Task: estimate the r²SCAN result for LaPtGa3 in I-4m2.
Answer: Bader partial charge averaged over La sites 1.53 e, Bader partial charge averaged over Pt sites -1.29 e and Bader partial charge averaged over Ga sites -0.08 e

Task: estimate the r²SCAN result for ZnRuW in P4/nmm.
Answer: B_0 227 GPa

Task: estimate the r²SCAN result for Au₇Pt₅Sr in Imm2.
Answer: Sr 4d PDOS at E_F (states/eV/Sr atom) 0.13, Pt 5d PDOS at E_F (states/eV/Pt atom) 0.64 and Au 5d PDOS at E_F (states/eV/Au atom) 0.13

Task: estimate the HSE result for Ag₂NaKI₄ in I222.
Answer: theoretical electronic band gap 2.6 eV

Q: What does r²SCAN give for Ag₂Ca₅ in C2/c?
A: The maximum ρλ over the transport axes is 22.2 ×10⁻¹⁶ Ω m².

Q: What does r2SCAN+U give for Cr2Ti5O13 in P-1?
A: The elastic modulus c24 is -22.7 GPa, the elastic modulus c25 is -18.1 GPa, the elastic modulus c26 is 2.0 GPa, the elastic modulus c34 is -17.5 GPa, the elastic modulus c35 is 0.7 GPa and the elastic modulus c36 is 22.2 GPa.

Q: What does r²SCAN give for TaBi₂YO₈ in Cmmm?
A: The plasma frequency is 1.66 eV, the root mean square (RMS) electron velocity on the Fermi surface is 2.37 ×10⁵ m/s, the ρ_0λ product is 49.0 ×10⁻¹⁶ Ω m², the minimum plasma frequency is 0.90 eV, the maximum Drude plasma frequency is 2.01 eV and the ρλ along the most favorable axis is 35.5 ×10⁻¹⁶ Ω m².

Q: What does r²SCAN give for Ga₂ZnCu₄Y in R-3m?
A: The rigidity modulus is 36.8 GPa, the Young modulus is 98.9 GPa, the Poisson's ratio ν is 0.34, the crystal density is 7.48 g cm⁻³, the bulk modulus is 103 GPa and the universal anisotropy index A^U is 2.1.